DFT results

According to DFT-HSE06, monoclinic Ca4FeMn2C5 [No. 12] (remark: doubtful) has a formation enthalpy of 0.06 eV/atom.
At the PET-OMAD-S (machine-learned potential) level, monoclinic GaSi3C3N [No. 6] shows a ΘD (elastic) of 936.2 K.
At the DFT-HSE06 level, the (0 1 0) facet of monoclinic Ba6PtS5 [No. 12] (20.1 Å film) shows an electron affinity χ of 1.83 eV.
According to r2SCAN+rVV10, a manganese-for-magnesium substitution (Mn_Mg) (4-fold site) in majindeite (Mg2Mo3O8) (1 in 4) (remark: doubtful: the cells may differ in a second way, such as a distortion that only some of them made, so their differences needn't come from the stated change) has a calculated max. energy gap near EF of 1.011 eV and a calculated HOMO-LUMO energy gap ΔEHL of 1.011 eV.
At the r2SCAN+SOC level, the (0 1 0) facet of monoclinic Ag6ZnGa5 [No. 12] (13.1 Å film) shows a work function φ of 4.31 eV.
According to HISS, the (11-20) facet of rhombohedral RbEuS2 [No. 166] (4.1 Å film) (remark: doubtful: this k-mesh is coarse for a metal) has an electron affinity χ of 3.31 eV.
At the DFT (LDA) level, Ta2Al3 [Fdd2] shows a near-Fermi-level density of states (DOS, window half-width ≈ 0.2 eV) of 0.586 states/eV per atom.
According to rVV10, a neutral selenium monovacancy (V_Se) (site 3 of 7) in monoclinic Hf4SSe7 [No. 6] (24-atom cell, from the pure elements) (remark: doubtful) has a formation energy of 3.70 eV.
At the DFT-r2SCAN level, a zinc-for-lithium substitution (Zn_Li) in orthorhombic LiVPO5 [No. 62] (1 in 4) shows an a-axis length of 7.183 Å, a lattice parameter b of 6.409 Å, a c-axis lattice parameter of 7.279 Å, an avg. dopant–NN distance (6 neighbors) of 2.098 Å and a relative change in volume per atom of 0.696 %.
According to SOGGA, monoclinic Co8Ni3 [No. 12] has a near-Fermi-level density of states (DOS, window half-width ≈ 0.4 eV) of 1.108 states/eV per atom, a spin polarisation in the vicinity of the Fermi level of -66.72 % and a maximum atom-resolved spin moment of 1.688 Bohr magnetons.
According to PET-OMat-S (machine-learned potential), Ta6V7 [R-3m] has a wavenumber of the lowest-lying optical phonon at the Brillouin zone centre (negative if imaginary) of 70.29 1/cm.
At the DFT-PBEsol level, Zn substituting for Al (site 3 of 4) in NbMoCoAl9 [P312] (1 in 27) shows a near-Fermi-level density of states (DOS, window half-width ≈ 0.4 eV) of 0.700 states/eV per atom.
According to DFT-HSE06, a neutral europium monovacancy (V_Eu) in tetragonal EuBi2O4Cl [No. 123] (32-atom cell) has a net spin magnetisation per cell of 15 Bohr magnetons and a maximum atom-resolved spin moment of 5.957 Bohr magnetons.
According to DFT-PBEsol, an indium-for-zinc substitution (In_Zn) in trigonal YPdZn [No. 157] (1 in 9) has a substitutional energy of -0.28 eV.
At the DFT-PBEsol level, the (1 0 0) facet of tetragonal Cd5S4Se [No. 82] (18.6 Å film) shows a surface energy σ of 0.76 J m-2.
At the DFT-r2SCAN level, a (001) film of IrNiO4 (about 10 Å thick (on the ordered crystal's own axes), with N for the outermost O) shows a net magnetic moment μ of 0.17 μB per atom.
At the HISS level, the (10-11) facet of rhombohedral PtNi2Sn4 [No. 166] (10.7 Å film) (remark: doubtful: it includes the strain energy of another functional's geometry) shows a surface energy σ of 1.08 J m-2.
According to DFT-r2SCAN, YScRhPt [P4mm] has an a-axis length of 3.344 Å and a c-axis lattice parameter of 6.728 Å.
At the DFT (LDA) level, the (0 0 1) facet of tetragonal Nb2Ru [No. 139] (19.1 Å film) shows a work function φ of 4.32 eV.
According to DFT-PBEsol, a neutral barium monovacancy (V_Ba) (12-fold site) in tetragonal Ba2SrMg [No. 99] (32-atom cell) has a near-Fermi-level density of states (DOS, window half-width ≈ 0.4 eV) of 1.350 states/eV per atom.
At the optB88-vdW level, a neutral native boron interstitial (B_i) in trigonal La3Rh9B2Ge [No. 164] (30-atom cell) shows a near-Fermi-level density of states (DOS, window half-width ≈ 0.4 eV) of 0.365 states/eV per atom.
At the DFT-r2SCAN level, the (1 0 0) facet of orthorhombic Ti2RuCoSi2 [No. 31] (5.7 Å film) shows an average nearest-neighbor distance of 2.381 Å, a slab thickness between the outermost nuclei of 4.049 Å and a shortest interatomic distance of 2.258 Å.
At the vdW-DF3-opt2 level, cubic Sr2NH [No. 227] shows a formation enthalpy of -0.80 eV/atom.
At the DFT-PBEsol level, the neutral neon interstitial (Ne_i) in monoclinic Ag2GaAl6 [No. 12] (27-atom cell) shows a near-Fermi-level density of states (DOS, window half-width ≈ 0.4 eV) of 0.337 states/eV per atom.